First-principles data

CrFe2NPt (P4/mmm)
functional: r²SCAN
absolute value of the spin moment μ_S at the Cr site (SOC included): 2.33 μB
absolute value of the spin moment μ_S at the Fe site (SOC included): 2.75 μB
absolute value of the spin moment μ_S at the Pt site (SOC included): 0.25 μB
total spin moment (SOC included): 3.15 μB per formula unit

Nd2MgNi2 (P4/mbm)
functional: r²SCAN
shortest Ni–Ni bond length: 2.47 angstrom
Nd–Ni nearest-neighbor distance: 2.93 angstrom
Mg–Ni nearest-neighbor distance: 3.01 angstrom

C2GdLiO6 (C2/c)
functional: r²SCAN
effective density of states in the valence band at room temperature: 6.2e+19 cm⁻³
splitting between the top valence band and the next same-spin band: 0.19 eV
magnitude of the VBM offset between spin channels: 0.14 eV

Y4SiTeS2 (P2/m)
functional: r²SCAN
mean atoms-in-molecules (AIM) basin volume for Y: 16.1 Å3
mean atoms-in-molecules (AIM) basin volume for Si: 34.0 Å3
mean atoms-in-molecules (AIM) basin volume for Te: 37.6 Å3
mean atoms-in-molecules (AIM) basin volume for S: 29.2 Å3